[DFT (PBEsol)] Ag2As2S3Te2Se (Cm, No. 8): avg. distance from Te to its 2 NNs = 2.674 Å, avg. distance from Se to its 2 NNs = 2.637 Å